Calculations on the (0 0 1) facet of orthorhombic WCo3 (Pmmn) (terminated by 2 Co over Co) with DFT (r2SCAN) yield a surface energy of 2.6 J/m².

With DFT (r2SCAN), we obtain for the (10-10) facet of hexagonal GdCuGe (P6_3/mmc) (terminated by a half-occupied layer of Gd over CuGe) an outer atoms move out from slab middle (Gd) of -0.25 Å.